Calculated properties

r2SCAN with spin–orbit coupling run on InTe in #187 finished: valence spin splitting = 0.00 meV, conduction spin splitting = 0.00 meV
r2SCAN with spin–orbit coupling run on Bi₆ScNb₃O₁₈ in #1 finished: valence spin splitting = 3 meV, conduction spin splitting = 110 meV, conduction spin splitting coefficient α = 0.74 eV Å
r2SCAN with spin–orbit coupling run on MgIrTlH₆ in #149 finished: valence spin splitting = 140 meV, valence spin splitting coefficient α = 0.67 eV Å, conduction spin splitting = 260 meV
r2SCAN with spin–orbit coupling run on CsBe₂H₅ in #213 finished: valence spin splitting = 15 meV, conduction spin splitting = 6 meV
r2SCAN with spin–orbit coupling run on Cs₃Sn₂I₂Cl₅ in #139 finished: valence spin splitting = 0.00 meV, valence spin splitting coefficient α = 0.00 eV Å, conduction spin splitting = 0.00 meV, conduction spin splitting coefficient α = 0.00 eV Å
r2SCAN with spin–orbit coupling run on Fr₂LiSbBr₆ in #225 finished: valence spin splitting = 0.00 meV, valence spin splitting coefficient α = 0.00 eV Å, conduction spin splitting = 0.00 meV, conduction spin splitting coefficient α = 0.00 eV Å
r2SCAN with spin–orbit coupling run on AlBS₃ in #36 finished: valence spin splitting = 0.00 meV, conduction spin splitting = 0.00 meV
r2SCAN with spin–orbit coupling run on AgPtF₅ in #15 finished: valence spin splitting = 0.00 meV, valence spin splitting coefficient α = 0.00 eV Å, conduction spin splitting = 0.00 meV, conduction spin splitting coefficient α = 0.00 eV Å
r2SCAN with spin–orbit coupling run on KTlAgCl₃ in #11 finished: valence spin splitting = 0.00 meV, valence spin splitting coefficient α = 0.00 eV Å, conduction spin splitting = 0.00 meV, conduction spin splitting coefficient α = 0.00 eV Å
r2SCAN with spin–orbit coupling run on K₂ZnSnTe₄ in #121 finished: valence spin splitting = 38 meV, conduction spin splitting = 3 meV, conduction spin splitting coefficient α = 0.14 eV Å
r2SCAN with spin–orbit coupling run on Pb₅I₂F₈ in #160 finished: valence spin splitting = 0.00 meV, conduction spin splitting = 410 meV
r2SCAN with spin–orbit coupling run on CaGa2Se4 in Fddd finished: valence spin splitting = 0.00 meV, valence spin splitting coefficient α = 0.00 eV Å, conduction spin splitting = 0.00 meV, conduction spin splitting coefficient α = 0.00 eV Å